formula & space group & system & functional & remark & result \\
\hline
dissociation of adsorbed HCHO into adsorbed HCO and H on (CH₃)₃CN-precovered Mo(110) (2.9 (CH₃)₃CN per nm²) & - & simulation cell of 1.75 nm² in the surface plane & r2SCAN+rVV10//rev-vdW-DF2 & the same calculation in rev-vdW-DF2 missed its lab check on clean surfaces' barriers; any barrier to entering the layer is left out & transition-state energy referenced to the vapor-phase reactant -2.03 eV \\
monoclinic hafnium oxide & P2₁/c, No. 14 & point defect Pd(Hf), charge +2, spin 1, about C1 symmetry, nucleus: Hf with 7 O at 2.02 to 2.29 Å, 2.29 Å from the atom with the most spin & HSE06 hybrid DFT & - & site spin magnetisation (Voronoi-cell integration) -0.020 electrons; l = 0 projected spin population in the atom's PAW sphere -0.001 electrons; net p-electron spin within the atom's projector augmented-wave sphere -0.001 electrons; N_d↑ − N_d↓ in the atom's PAW sphere -0.019 electrons \\
aniline adsorbed on fluorinated monoclinic ZrO2(001), with 7.5 bridging F per nm² & - & undissociated, 0.93 molecules/nm² & RPBE-D3//r2SCAN+rVV10 & not checked against measurements & binding energy to the surface (negative if bound) -1.31 eV \\
AlN (101̄0) surface, OH:Al = 1:1 and H:N = 1:1 in the top layer, OH on Al and H on N & - & reaction O-H* + WF6 → O-WF5* + HF (first ligand exchange), 0.93 nm² slab cell & RPBE//r2SCAN+rVV10 & not checked against measurements; other bonds change too & adsorption energy of the reactant before it reacts (negative values mean binding) 0.28 eV \\